1. amorphous HfO<sub>2</sub> surface with 6.7 F atoms per nm², reaction HfCl4 → HfCl4* (between the inhibitors) at a full inhibitor layer of aniline (bound by aniline → aniline*; 3.3 per nm²), less one molecule per cell,, surface cell area 1.19 nm²: rev-vdW-DF2//r2SCAN+rVV10 (remark: not checked against measurements; one patch of a glass that a learned potential made; the slab has a lower form) ΔE<sub>rxn</sub> (separated reactants → adsorbed products) -1.50 eV